DFT results

According to PBEsol, cubic Na₃AuTe₂ in I4₁32 (+1.2% [111] uniaxial strain) has a me* of 0.25 m0.

At the PET-OMAD-S+D3(BJ) (machine-learned potential) level, tetragonal Cs₂HI in P4/mbm ((001) plane strained biaxially by +1%, remaining dimensions unchanged) shows an energy difference ΔE with respect to the unstrained lattice of 0.643 meV/atom and a mean in-plane stress (negative in compression) of 0.271 GPa.

According to MACE-MPA-0 (machine-learned potential), NiCdC6N6 in Fm-3m has a C11 of 54.97 GPa, a C12 of 22.89 GPa and a C44 of -3.32 GPa.

According to PBEsol, trigonal Cd₂Hg₂SSe₃ in P3m1 has a C44 of 12.43 GPa, a ν_VRH of 0.376, a longitudinal wave velocity of the polycrystalline aggregate of 3.295 km/s, a transverse elastic wave velocity in the polycrystal of 1.471 km/s and a Debye temperature from elastic constants of 163.2 K.

According to HSE06, InNbP2O8 in C2/m has a calculated min. direct gap of 3.214 eV and a median optical excitation energy of 8.307 eV.

At the PBEsol level, orthorhombic Au₄Sn₂BiSb in F222 shows a near-Fermi-level density of states (DOS, window half-width ≈ 0.4 eV) of 0.456 states/eV per atom and a total energy with respect to the I4/mmm-ordered phase of -2.651 meV/atom.

At the HSEsol level, α-TeVO₄ shows a maximum site-projected spin moment of 1.023 μB.

According to HISS, orthorhombic IrCo₆Ni₅ in Cmmm (+3% [001] uniaxial strain) (remark: doubtful: the run may have ended in a false, metastable or unconverged electronic or spin state) has a net spin moment of 1.37 μ_B/atom.

At the SevenNet-l3i5 (machine-learned potential) level, Fe2RhCo2NiGa2 in P-4m2 (remark: without LO-TO splitting) shows an ω_max(Γ) of 266 cm^-1.

At the r2SCAN level, Mg2Mn2S3Te in R3m (remark: doubtful) shows a me* of 3.12 m0.

According to PET-OMat-S (machine-learned potential), Co3GeSi in Cmcm has a Hill shear modulus of 75.25 GPa, a Young's modulus E in the Hill approximation of 198.5 GPa, a ν_VRH of 0.319, a longitudinal wave velocity of the polycrystalline aggregate of 6.083 km/s, a transverse elastic wave velocity in the polycrystal of 3.136 km/s and a Debye temperature from elastic constants of 456.1 K.

At the WC level, hexagonal BaGe₂ in P6/mmm shows a near-Fermi-level density of states (DOS, window half-width ≈ 0.2 eV) of 0.518 states/eV per atom.

At the PBEsol level, Al5PAs3Sb in Imm2 (remark: doubtful) shows a total (electronic + ionic) dielectric constant of 11.9.

At the LDA level, monoclinic Mg₂ZnSnO₄ in C2/m (remark: doubtful: it includes the strain energy of another functional's geometry) shows a formation energy from the elements of -2.02 eV atom⁻¹.

At the PBEsol level, Ir3Co in I4/mmm (-1% uniaxial strain along [001]) shows a net spin moment of 0.31 μ_B/atom.

According to PBEsol, tetragonal CsLaSn₂O₆ in P4/mmm (-0.5% [001] uniaxial strain) (remark: doubtful) has a directionally averaged hole effective mass (harmonic mean) of 2.030 m0.